First-principles data

a single Ta adatom at a B step (with a triangular microfacet) of Re(0001) by r²SCAN+rVV10 => distance to the nearest Re atom at the step's foot 2.50 Å, Bader charge at the step's foot 0.75 e, absolute value of the Hirshfeld magnetic moment at the step's foot 0.00 μ_B